Computed values

| Crystal | Symmetry | Method | Conduction-band density-of-states effective mass [m_e] | Effective density of states in the conduction band at 300 K [cm⁻³] | Energy separation to the next conduction band of the same spin [eV] | E_CBM(opposite spin) − E_CBM [eV] | Hole mass [m_e] | Density of states effective mass of holes [m_e] |
|---|---|---|---|---|---|---|---|---|
| CrVP₄O₁₄ | P1 | r2SCAN+U | 5.4 | 3.1e+20 | 0.14 | 0.11 | 4.2 | 3.4 |